Calculated properties

At the GFN1-xTB (tight binding) level, wurtzite BAs shows a CBM effective mass of 0.51 mₑ.
At the DFT (PBE) level, ordered Hf$_{0.5}$Zr$_{0.5}$SiO$_{4}$ (space group I$\bar{4}$m2, No. 119) (uniaxial [100] strain of +2.4%, laterally clamped) (remark: doubtful) shows a CBM effective mass of 2.29 mₑ.
According to PBEsol+D3, Sn2GeSi3N8 (space group C2) has a CBM effective mass of 0.28 mₑ.
At the r2SCAN meta-GGA level, low quartz (SiO$_{2}$) shows a CBM effective mass of 0.50 mₑ. In experiments on SiO2 (amorphous), the electron mass is 0.5 m_e (film, tunnelling effective mass, thermally grown thin oxide, Fowler-Nordheim tunnelling).
According to LDA (VWN), Al$_{2}$InSc$_{3}$N$_{6}$ (space group P3m1, No. 156) has a CBM effective mass of 0.39 mₑ.
At the DFT (PBE) level, Pb8SSe7 (space group Amm2) shows a CBM effective mass of 0.16 mₑ.
At the r2SCAN meta-GGA level, TaK$_{2}$SbO$_{6}$ (space group P4/mmm, No. 123) shows a CBM effective mass of 0.26 mₑ.
At the DFT-LDA level, ordered Cs$_{0.6}$Rb$_{0.4}$Cl (space group P4/mmm, No. 123) shows a CBM effective mass of 0.59 mₑ.
According to DFT (PBE), AlGaBN$_{3}$ (space group P3m1, No. 156) (P = 4.5 GPa) has a CBM effective mass of 0.38 mₑ.
At the DFT (PBEsol) level, AlGa$_{3}$In$_{2}$P$_{6}$ (space group Cm, No. 8) shows a CBM effective mass of 0.21 mₑ.
According to r2SCAN meta-GGA, MnGa2O4 (space group Fd-3m) (remark: not the ground state) has a CBM effective mass of 0.25 mₑ.
At the DFT (PBE) level, ordered Ga$_{0.8}$Al$_{0.2}$N (space group I$\bar{4}$m2, No. 119) shows a CBM effective mass of 0.18 mₑ.
According to DFT (PBE), ordered Rb$_{0.5}$Li$_{0.5}$CdCl$_{3}$ (space group P4/mmm, No. 123) (P = 3 GPa) has a CBM effective mass of 0.26 mₑ.
At the DFT-LDA level, TiSnPb$_{2}$O$_{6}$ (space group Pmm2, No. 25) shows a CBM effective mass of 0.76 mₑ.
According to DFT-LDA, TaBiPb$_{2}$O$_{6}$ (space group Amm2, No. 38) has a CBM effective mass of 0.51 mₑ.
At the DFT-LDA level, LaBa$_{2}$SbO$_{6}$ (space group R$\bar{3}$, No. 148) (+2% biaxial (0001) strain at constant perpendicular cell length) (remark: doubtful) shows a CBM effective mass of 0.66 mₑ.
At the DFT (PBE) level, Hf$_{2}$SnN$_{4}$ (space group Imma, No. 74) shows a CBM effective mass of 0.30 mₑ.
According to DFT (PBE), a freestanding sheet of ordered Sn$_{0.5}$Ge$_{0.5}$Se$_{2}$ (both in-plane lattice constants changed by +1.2%) (remark: doubtful) has a CBM effective mass of 0.38 mₑ.
At the GLLB-SC level, a freestanding sheet of HgPbSe$_{2}$ shows a CBM effective mass of 0.07 mₑ.
At the DFT (PBE) level, TaScO$_{4}$ (space group Pbcn, No. 60) (lattice fixed to that of AlTaO$_{4}$) shows a CBM effective mass of 0.89 mₑ.
According to DFT (PBE), Mg2SnTiO6 (space group Pmm2) has a CBM effective mass of 0.49 mₑ.
According to DFT (PBE), Al4P2AsSb (space group Cm) (-1.5% uniaxial strain along [010]) (remark: doubtful) has a CBM effective mass of 0.34 mₑ.
At the r2SCAN meta-GGA level, ordered Ge$_{1.5}$Si$_{1.5}$N$_{4}$ (space group Cc, No. 9) shows a CBM effective mass of 0.38 mₑ.
At the r2SCAN meta-GGA level, HgPbS$_{2}$ (space group P$\bar{4}$m2, No. 115) shows a CBM effective mass of 0.28 mₑ.